{"formula": "RbAgUS3", "sg": "Cmcm", "case": "(010) surface, ending in Rb over 2 S", "xc": "r2SCAN+rVV10", "outer atoms move out from slab middle (Rb) [Å]": -0.36}
{"formula": "MgZn3Zr(001) surface", "sg": "Cmcm, No. 63", "case": "MgZn3Zr termination above MgZn3Zr", "xc": "r2SCAN", "work function [eV]": 4.41}
{"formula": "AgAs2Ga3Se2", "sg": "P-4m2, No. 115", "case": "Sr_Ag defect, in the growth that favours it most", "xc": "r2SCAN with HSE06 band edges", "formation energy with Fermi level in mid gap [eV]": 1.40}
{"formula": "Ba2ZnO3", "sg": "C2/c", "case": "Ba vacancy, site 8f at 0.23 0.21 0.35", "xc": "r2SCAN with HSE06 band edges", "remark": "further charges may be stable", "transition level above valence band (-1/-2) [eV]": 0.95, "transition level below conduction band (-1/-2) [eV]": 3.46}
{"formula": "chalcopyrite silver aluminium diselenide", "case": "Se_Al defect", "xc": "r2SCAN with HSE06 band edges", "transition level above valence band (-2/-3) [eV]": 2.19, "transition level below conduction band (-2/-3) [eV]": 0.12}
{"formula": "O9Te2V2", "sg": "P2_1/c, No. 14", "case": "vanadium-on-Te antisite, site 4e at 0.14 0.02 0.29", "xc": "r2SCAN with HSE06 band edges", "unpaired electrons (charge +1)": 0.00, "unpaired electrons (charge 0)": 1}
{"formula": "Ca2SnO4", "sg": "Pbam", "case": "interstitial H, in the growth that favours it most", "xc": "r2SCAN with HSE06 band edges", "formation energy with Fermi level in mid gap [eV]": 0.56}
{"formula": "WZ indium monoarsenide", "case": "Ni_In defect", "xc": "r2SCAN+rVV10 with HSE06 band edges", "unpaired electrons (charge 0)": 3, "unpaired electrons (charge -1)": 2}
{"formula": "CuIrS4Si(101) surface", "sg": "Imma, No. 74", "case": "a half layer of Si termination above Cu, from the bulk band edges", "xc": "HSE06", "electron affinity [eV]": 3.93}
{"formula": "Ta3Te2", "sg": "I4/mmm", "case": "(001) surface, ending in Te over Ta", "xc": "r2SCAN+rVV10", "surface energy [J/m²]": 0.25}
{"formula": "baddeleyite-type hafnium(IV) oxide", "case": "Cu_i-Sn_Hf complex", "xc": "HSE06", "net spin moment (charge +3) [μB]": 0, "net spin moment (charge +2) [μB]": 1, "net spin moment (charge +1) [μB]": 0, "net spin moment (charge -1) [μB]": 0}
{"formula": "rhombohedral C3S", "sg": "R3m, No. 160", "case": "P_Si defect, site 3a at 0 0 0.22, in the growth that favours it most", "xc": "r2SCAN with HSE06 band edges", "remark": "further charges may be stable; The perfect crystal gains by a distortion that a defect or a carrier set off in another calculation, so it is probably unstable at 0 K, and these numbers are for the undistorted form", "formation energy with Fermi level in mid gap [eV]": -0.51}
{"formula": "La5Si4(110) surface", "sg": "P4_12_12, No. 92", "case": "2 La termination above 2 Si", "xc": "r2SCAN", "work function [eV]": 2.48}
{"formula": "IrSb2", "sg": "P21/c", "case": "N on Sb's site, site 4e at 0.16 0.64 0.32, in the growth that favours it most", "xc": "r2SCAN with HSE06 band edges", "remark": "further charges may be stable", "formation energy with Fermi level in mid gap [eV]": 4.44}
{"formula": "MnO8Ta2Zn2(010) surface", "sg": "C2/c, No. 15", "case": "4 O termination above 2 O", "xc": "r2SCAN+U", "moment within spheres of topmost atoms (Mn) [μB]": 4.08}
{"formula": "V5CrSi2", "sg": "P-4m2", "case": "(110) surface, ending in half a plane of Si over 2 V", "xc": "r2SCAN", "work function [eV]": 4.54}